DFT results

Formula  Symmetry  Case  Functional  Calculated electronic band gap [eV]  lab value
BaSrHf2O6  Amm2, #38  -  r2SCAN  4.3  -
Ga2Al2PAs3  Cm, #8  -  HSE06@PBE  1.8  -
Ag2Sb2S3Te3  Cm, #8  -  PBEsol  0.0  -
Al2SeS  P-6m2, #187  in the unit cell of Ga2SeS  GW (G0W0 from PBE)  2.0  -
W3MoTe8  Pmm2, #25  -  HSE06  1.1  -
Sn2ZrTiO6  Amm2  -  GW (G0W0 from PBE)  2.3  -
Pt3Se4Te2  -  sheet, +2% biaxial strain in its plane  PBE  0.0  -
Si5Ge3  P-43m, #215  +2.4% (111) biaxial strain  revPBE  0.4  -
InGa3O6  R3, #146  (0001) in-plane biaxial strain of +3%, no out-of-plane cell relaxation  HSE06@PBE  3.4  (In0.25Ga0.75)2O3 (alloy): band gap = 4.55 eV (film)
Ti4S7Se  Pm, #6  -  PBE+D3(BJ)  0.0  -
WNiSi4  R-3m  at 2.5 GPa  PBE  0.0  -
RbBr  Fm-3m, #225  in the unit cell of KBr  HSE06  5.7  unstrained RbBr (NaCl structure, Fm-3m): band gap = 7.2 eV